| crystal | case | theory | r(Si–O_leaving) [Å] | magnitude of the imaginary wavenumber [cm-1] | length of the forming Si–N bond [Å] | ∠(incoming group···central atom–leaving group) [degrees] |
|---|---|---|---|---|---|---|
| 1st TS of Si-O scission in SiO2 wet etching (etchant NH3, water solvent, cluster model Si(OH)2F-OSi(OH)3) | 3 further explicit waters, etchant at 1 mol/L, associative path; at this point: Si-N forms | B3LYP-D4/C-PCM | 1.625 | 81 | 2.727 | 80 |